DFT results

compound; symmetry; method; remark; result
Cu2NOF5; Cc, no. 9; HSE06; -; calculated Eg 3.03 eV
BaCo2RuO5; P1, no. 1; r2SCAN+U; -; V/N 13.0 Å3/atom
AgGeSiTe4; P2/c, no. 13; PET-MAD, harmonic, on a structure that the potential relaxed and DFT didn't; -; "MLIP-predicted lowest ω_opt(Γ) (< 0 if imaginary) 20 cm-1; highest Γ-point phonon frequency without LO-TO splitting (machine-learning potential) 380 cm-1; phonon ω_min over cell-doubling q (ML potential, < 0 if imaginary) 12 cm-1; largest imaginary phonon frequency from a machine-learning potential (given as negative, 0 if none) 0 cm-1; highest phonon wavenumber calculated with a machine-learning force field 381 cm-1; MLIP-predicted mean phonon wavenumber 136 cm-1"
Nd2TiVO6; P21/c; HSE06; 4f levels left out; calculated Eg^dir 1.85 eV
Si2S5; C2/c, no. 15; r2SCAN+rVV10; -; total magnetic moment per atom 0.00 μB/atom
SrCu2RhN3; Pmm2, no. 25; r²SCAN; -; heat of formation -0.08 eV per atom
CrSnF7; C2221; r2SCAN+U+rVV10; -; V/N 11.7 Å3/atom
Sr3ScInSb4; Cm; r²SCAN; -; total magnetic moment per atom 0.00 μB/atom
Cr4SeS5; C2, no. 5; r2SCAN+rVV10; -; V/N 17.4 Å3/atom
LiCuMgCrO4; P2/m, no. 10; r2SCAN+U; -; incompressibility 157 GPa
CaY2Te4; Fd-3m, no. 227; r2SCAN+rVV10; -; "modulus of rigidity 7 GPa; elastic modulus (E) 19 GPa"
Ga2SiN3; Pmc21, no. 26; r²SCAN; -; V/N 11.5 Å3/atom
Ba2CaMnSe4; P21/m; r²SCAN; -; V/N 30.0 Å3/atom
BiSc2F3; Cmcm, no. 63; r2SCAN+rVV10; -; V/N 17.3 Å3/atom
Ba2Sr2BeO5; Pmc21; r2SCAN+rVV10; -; heat of formation -2.95 eV per atom
ScSiBi4; C2/m; r2SCAN+rVV10; -; heat of formation -0.18 eV per atom
AgZn3ScSe5; Pmn21; r2SCAN+rVV10; -; "density ρ 5.53 g/cm^3; decomposition energy ΔEd (compound minus competing phases) 49 meV per atom; crystal binding energy relative to isolated atoms 3.56 eV per atom"
Gd2SnO5; R-3m, no. 166; r2SCAN+rVV10; -; heat of formation -2.94 eV per atom
NaCl-type scandium bismuthide; -; r2SCAN+rVV10; -; "density ρ 7.88 g/cm^3; crystal binding energy relative to isolated atoms 4.24 eV per atom; total DOS at the Fermi energy 0.155 per eV per atom"
Zn3GeO5; P2; r²SCAN; -; heat of formation -1.67 eV per atom
MoSi2-type OsAl2; -; HSE06; -; "calculated Eg^dir 2.09 eV; calculated band gap with SOC 1.05 eV"
Li2NiFe2O5; C2/m, no. 12; r2SCAN+U; -; calculated Eg^dir 2.38 eV
C28H2O10N28S4; P-1, no. 2; G0W0 from r2SCAN; -; calculated difference between the direct and fundamental G0W0 band gaps without excitonic effects 0.05 eV
Lu2In3P5; R3m, no. 160; r2SCAN+rVV10; -; V/N 23.8 Å3/atom